Simulation summary

Crystal  Space group  System  Theory  Result
α-Sr2VO4  I4/mmm, #139  -  r²SCAN  D_calc 5.27 g/cc; E_coh 5.85 eV atom⁻¹; total DOS at the Fermi energy 0.26 per eV per atom
SnNb3O6  P63/mcm, #193  -  r²SCAN  D_calc 5.85 g/cc; ΔE vs. competing phases 192 meV atom⁻¹; E_coh 6.28 eV atom⁻¹; total DOS at the Fermi energy 0.26 per eV per atom
CrNbO4  P-421m, #113  -  r²SCAN  D_calc 5.33 g/cc; ΔE vs. competing phases -13 meV atom⁻¹; E_coh 6.26 eV atom⁻¹
NiPt4  R-3m, #166  -  r²SCAN  D_calc 19.10 g/cc; ΔE vs. competing phases 11 meV atom⁻¹; E_coh 5.55 eV atom⁻¹; total DOS at the Fermi energy 1.01 per eV per atom
BaMn15S16  R-3m, #166  -  HSE06  D_calc 4.13 g/cc; ΔE vs. competing phases 96 meV atom⁻¹
HgF2  P-3m1  -  r2SCAN+D4  D_calc 9.10 g/cc; ΔE vs. competing phases 98 meV atom⁻¹
BaZn(PO4)F  Pna21, #33  -  r²SCAN  D_calc 4.14 g/cc; ΔE vs. competing phases 37 meV atom⁻¹; E_coh 5.18 eV atom⁻¹
Hf3SbS  P4/nmm, #129  -  r2SCAN+D4  D_calc 11.16 g/cc; ΔE vs. competing phases 214 meV atom⁻¹; total DOS at the Fermi energy 0.55 per eV per atom
HfPt2  Fm-3m, #225  -  r²SCAN  D_calc 15.79 g/cc; ΔE vs. competing phases 373 meV atom⁻¹; E_coh 6.71 eV atom⁻¹; total DOS at the Fermi energy 0.45 per eV per atom
TiRh3Ga2  Cmmm, #65  -  GGA-PBEsol  D_calc 9.99 g/cc; total DOS at the Fermi energy 0.29 per eV per atom
SrSc7Hf8N16  R-3m, #166  -  r²SCAN  D_calc 9.03 g/cc; E_coh 6.93 eV atom⁻¹; total DOS at the Fermi energy 0.212 per eV per atom
TiSi2O6  Pbca, #61  -  r²SCAN  D_calc 3.19 g/cc; E_coh 6.55 eV atom⁻¹
CoNi3Ge4  Pm  -  r²SCAN  D_calc 8.29 g/cc; ΔE vs. competing phases 0 meV atom⁻¹; E_coh 4.50 eV atom⁻¹; total DOS at the Fermi energy 0.31 per eV per atom
Hf2Ti7VN10  Pm  no spin  r²SCAN  D_calc 7.40 g/cc; E_coh 6.74 eV atom⁻¹; total DOS at the Fermi energy 0.439 per eV per atom
NaNb8C6S4  P2/m, #10  -  r²SCAN  D_calc 5.92 g/cc; E_coh 6.71 eV atom⁻¹; total DOS at the Fermi energy 0.114 per eV per atom
CaTh4(AsO4)6  P1, #1  -  r²SCAN  D_calc 5.67 g/cc; ΔE vs. competing phases 2 meV atom⁻¹; E_coh 5.66 eV atom⁻¹